Simulation summary

HfLuCaN$_{3}$ (P3$_{1}$12, trigonal); r²SCAN; shear modulus 140 GPa; Young's modulus 333 GPa
AuTi$_{2}$C MAX phase; GGA-PBEsol; shear modulus 65 GPa; Young's modulus 174 GPa
ScPa$_{2}$KP$_{4}$ (R$\bar{3}$m, rhombohedral); r²SCAN; shear modulus 39 GPa; Young's modulus 98 GPa
HgTbCsSe$_{3}$ (Cmcm, orthorhombic); r²SCAN+rVV10; shear modulus 18 GPa; Young's modulus 45 GPa